| crystal | space group | system | method | remark | on-site IFC of As (softest axis) [eV/Å²] | on-site force constant of As along the intermediate principal axis [eV/Å²] | As self-force constant along the stiffest principal axis [eV/Å²] |
|---|---|---|---|---|---|---|---|
| BN (boron nitride) | F-43m, no. 216 | As substituting for B, zero net charge | DFT-PBEsol | from a small supercell, whose images affect the defect strongly | 25.1 | 41.3 | 41.3 |